First-principles data

Crystal & Space group & Method & Remark & Result \\
\hline
Co$_3$Fe$_2$Si & No. 164 & r2SCAN & - & maximum local magnetic moment 3.11 μ_B; J$_s$ 1.89 T; magnitude of the spin polarization at the Fermi level 34 %; magnetic energy difference ΔE = E$_{other}$ − E$_{FM}$ (lowest-energy other order) 108 meV per magnetic atom \\
IrPdLa$_2$O$_6$ & No. 62 & r2SCAN & - & maximum local magnetic moment 0.37 μ_B; J$_s$ 0.00 T; magnetic energy difference ΔE = E$_{other}$ − E$_{FM}$ (lowest-energy other order) -58 meV per magnetic atom \\
Fe$_2$Ca$_3$B$_4$C$_4$AsP & No. 41 & PBEsol & the magnetic order is undecided & maximum local magnetic moment 0.45 μ_B; J$_s$ 0.00 T; magnitude of the spin polarization at the Fermi level 0.00 %; magnetic energy difference ΔE = E$_{other}$ − E$_{FM}$ (lowest-energy other order) -4 meV per magnetic atom \\
RuScAg$_2$O$_5$ & No. 1 & r2SCAN & the magnetic order is undecided & maximum local magnetic moment 1.31 μ_B; J$_s$ 0.00 T; magnitude of the spin polarization at the Fermi level 34 % \\
Co$_3$Fe & No. 123 & r2SCAN & - & maximum local magnetic moment 2.99 μ_B; J$_s$ 2.23 T; magnitude of the spin polarization at the Fermi level 69 %; magnetic energy difference ΔE = E$_{other}$ − E$_{FM}$ (lowest-energy other order) 150 meV per magnetic atom \\
CoHfLaSi & No. 11 & r2SCAN & - & maximum local magnetic moment 0.87 μ_B; J$_s$ 0.13 T; magnitude of the spin polarization at the Fermi level 15 %; magnetic energy difference ΔE = E$_{other}$ − E$_{FM}$ (lowest-energy other order) 10 meV per magnetic atom \\
Ru$_2$TiO$_6$ & No. 113 & r2SCAN & - & maximum local magnetic moment 1.05 μ_B; J$_s$ 0.00 T; magnitude of the spin polarization at the Fermi level 0.00 % \\
Fe$_{22}$Zn$_7$O$_{40}$ & No. 1 & r2SCAN+U & - & maximum local magnetic moment 4.01 μ_B; J$_s$ 1.24 T; magnetic energy difference ΔE = E$_{other}$ − E$_{FM}$ (lowest-energy other order) -93.6 meV per magnetic atom \\
Ba3B2 & P4/mmm & r2SCAN & - & maximum local magnetic moment 0.13 μ_B; J$_s$ 0.00 T; magnitude of the spin polarization at the Fermi level 15 %; magnetic energy difference ΔE = E$_{other}$ − E$_{FM}$ (lowest-energy other order) 469 meV per magnetic atom \\
MnZrGeN3 & P4/nmm & r2SCAN & - & maximum local magnetic moment 3.31 μ_B; J$_s$ 0.00 T; magnitude of the spin polarization at the Fermi level 0.00 %; magnetic energy difference ΔE = E$_{other}$ − E$_{FM}$ (lowest-energy other order) -7 meV per magnetic atom \\
CaSc2Si2 & P21/c & r2SCAN & the magnetic order is undecided & maximum local magnetic moment 0.12 μ_B; J$_s$ 0.04 T; magnitude of the spin polarization at the Fermi level 28 %; magnetic energy difference ΔE = E$_{other}$ − E$_{FM}$ (lowest-energy other order) 3 meV per magnetic atom \\
Mn$_4$GeSe$_2$ & No. 12 & r2SCAN & - & maximum local magnetic moment 4.06 μ_B; J$_s$ 0.00 T; magnetic energy difference ΔE = E$_{other}$ − E$_{FM}$ (lowest-energy other order) -313 meV per magnetic atom \\